With r²SCAN on r²SCAN+rVV10 geometries, we obtain for a Si atom (in C3H9Si; bonded to 3 C, and to Si of the surface) of the adsorbed product of the step Si-H* + SiMe3(NMe2) → Si-SiMe3* + HNMe2 on Si(110), with one H on each top Si atom (coverage 0.80 per nm²) (remark: the product may have lower forms) a net Bader charge of the silicon atom in the ground state of 2.26 e, a Bader charge of Si with the core hole (hole charge included) of 1.03 e and a core-hole-induced increase in the adsorbate's Bader electron count (overestimates CT) of 0.91.
Calculations on a Si atom (in C3H7Cl2Si; bonded to C and 2 Cl, and to O of the surface) of the adsorbed product of the step O-H* + Si(nPr)Cl3 → O-Si(nPr)Cl2* + HCl on silanol-terminated SiO2 (α-cristobalite, (101) face) with 4.9 single ≡Si–OH sites per nm² (adsorption density 0.61 nm⁻²) with r²SCAN on r²SCAN+rVV10 geometries (remark: the product may have lower forms) yield a net Bader charge of the silicon atom in the ground state of 2.94 e, a Bader charge of Si with the core hole (hole charge included) of 2.41 e and a core-hole-induced increase in the adsorbate's Bader electron count (overestimates CT) of 0.22.